formula; system; theory; remark; result
tetragonal (P42/nmc) Hf0.5Zr0.5O2 co-doped with 6.25 at.% Sr and 6.25 at.% W (cation basis); fully relaxed Hf14Zr14Sr2W2O64 supercell, one special quasi-random structure; r²SCAN+rVV10; the tetragonal cell is distorted, and is tetragonal only on average; "average transverse effective charge Z*T of Sr 2.59 e; average transverse effective charge Z*T of Hf 5.32 e; average transverse effective charge Z*T of Zr 5.41 e; average transverse effective charge Z*T of W 6.72 e; average transverse effective charge Z*T of O -2.64 e"
polar orthorhombic (Pca21) HfO2 with Sr on 3.12% of the cation sites, compensating vacancies on 1.56% of the O sites and uncompensated vacancies on 1.56% of the O sites; stress-free, one quasi-random Hf31SrO62 cell; r²SCAN+rVV10; -; "average transverse effective charge Z*T of Sr 2.71 e; average transverse effective charge Z*T of Hf 5.13 e; average transverse effective charge Z*T of O -2.61 e"